compound & symmetry & case & method & remark & result \\
\hline
wurtzite AlN & - & interstitial Mn atom ($\mathrm{Mn_{i}}$), charge +1, no free-carrier scattering, averaged over directions & PBEsol (partly with r2SCAN force constants) + T-matrix and Boltzmann transport & the same calculation in r2SCAN missed its lab check on dopants that give free carriers; the defect's scattering is probably a little low & κ$_{lat}$(300 K) at a defect concentration of 1×10¹⁷ cm⁻³ 312 W m-1 K-1; κ$_{L}$ at 300 K with 1 × 10¹⁸ defects/cm³ 309 W m-1 K-1; phonon thermal conductivity at 300 K and a defect density of 1 × 10¹⁹ cm⁻³ 281 W m-1 K-1; lattice thermal conductivity κ$_{L}$ (300 K, 1e20 defects/cm³) 167 W m-1 K-1; lattice thermal conductivity at 300 K for a defect concentration of 1 × 10²¹ cm⁻³ 54.1 W m-1 K-1 \\
zinc blende BAs & - & P on the As site ($\mathrm{P_{As}}$), neutral, 1e20 defects/cm³ & r2SCAN + T-matrix and Boltzmann transport & this method missed its lab check & lattice thermal conductivity at 300 K with a boundary scattering length of 20 nm 20.5 W m-1 K-1; lattice thermal conductivity at 300 K with a boundary scattering length of 100 nm 63.6 W m-1 K-1; lattice thermal conductivity at 300 K with a boundary scattering length of 1000 nm 161 W m-1 K-1 \\
3C-SiC & F-43m & Cd on Si's site, charge +1, 3 unpaired electrons, no free-carrier scattering, 1e20 defects/cm³ & r2SCAN + T-matrix and Boltzmann transport & this method missed its lab check on dopants that give free carriers; leaves out scattering by the defect's spin or reorientation; may not be converged in the phonon mesh & lattice thermal conductivity κ$_{L}$ at 300 K in the mass-only approximation for defect scattering 215 W m-1 K-1 \\
baddeleyite-type HfO$_{2}$ & - & Al on the Hf site ($\mathrm{Al_{Hf}}$), charge +1, no free-carrier scattering, 1e20 defects/cm³, axes a < b < c & HSE06 (partly with r2SCAN force constants) + T-matrix and Boltzmann transport & the same calculation in r2SCAN missed its lab check on dopants that give free carriers; the defect's scattering is probably a little low; the host's anharmonic force constants fit less well than usual; rough, as a distortion around the defect is nearly unstable & a-axis phonon thermal conductivity at 300 K 9.43 W m-1 K-1; κ$_{ph}$ (∥ b, T = 300 K) 9.89 W m-1 K-1; phonon thermal conductivity normal to the (001) plane at 300 K 8.37 W m-1 K-1 \\
diamond (C) & - & Zr on a lattice site ($\mathrm{Zr_{C}}$), neutral & HSE06 (partly with r2SCAN force constants) + T-matrix and Boltzmann transport & the same calculation in r2SCAN missed its lab check; from a small supercell, whose images affect the defect strongly & κ$_{lat}$(300 K) at a defect concentration of 1×10¹⁷ cm⁻³ 2570 W m-1 K-1; κ$_{L}$ at 300 K with 1 × 10¹⁸ defects/cm³ 2320 W m-1 K-1; phonon thermal conductivity at 300 K and a defect density of 1 × 10¹⁹ cm⁻³ 1450 W m-1 K-1; lattice thermal conductivity κ$_{L}$ (300 K, 1e20 defects/cm³) 462 W m-1 K-1 \\
ZnInGaO$_{4}$ & R3m & Nb on the In site ($\mathrm{Nb_{In}}$), ordered model, charge +2, no free-carrier scattering, averaged over directions & PBEsol (partly with r2SCAN force constants) + T-matrix and Boltzmann transport & the same calculation in r2SCAN missed its lab check on dopants that give free carriers; the defect's scattering is probably a little low; the change in the bonds probably reaches beyond the atoms calculated; the real, disordered material conducts heat much less well & κ$_{lat}$(300 K) at a defect concentration of 1×10¹⁷ cm⁻³ 23.2 W m-1 K-1; κ$_{L}$ at 300 K with 1 × 10¹⁸ defects/cm³ 23.1 W m-1 K-1; phonon thermal conductivity at 300 K and a defect density of 1 × 10¹⁹ cm⁻³ 22.4 W m-1 K-1; lattice thermal conductivity κ$_{L}$ (300 K, 1e20 defects/cm³) 18.7 W m-1 K-1; lattice thermal conductivity at 300 K for a defect concentration of 1 × 10²¹ cm⁻³ 11.4 W m-1 K-1 \\
MgO & Fm-3m & Gd on Mg's site, charge +1, no free-carrier scattering, 1e20 defects/cm³ & HSE06 (partly with r2SCAN force constants) + T-matrix and Boltzmann transport & the same calculation in r2SCAN missed its lab check on dopants that give free carriers; the defect's scattering is probably a little low & lattice thermal conductivity at 300 K with a boundary scattering length of 20 nm 15.6 W m-1 K-1; lattice thermal conductivity at 300 K with a boundary scattering length of 100 nm 22.9 W m-1 K-1; lattice thermal conductivity at 300 K with a boundary scattering length of 1000 nm 29.3 W m-1 K-1 \\
hexagonal GaN & - & P on the Ga site ($\mathrm{P_{Ga}}$), charge +2, no free-carrier scattering, 1e20 defects/cm³, averaged over directions & PBEsol (partly with r2SCAN force constants) + T-matrix and Boltzmann transport & the same calculation in r2SCAN missed its lab check on dopants that give free carriers; the defect's scattering is probably a little low & lattice thermal conductivity at 300 K with a boundary scattering length of 20 nm 15.9 W m-1 K-1; lattice thermal conductivity at 300 K with a boundary scattering length of 100 nm 35.8 W m-1 K-1; lattice thermal conductivity at 300 K with a boundary scattering length of 1000 nm 75.5 W m-1 K-1 \\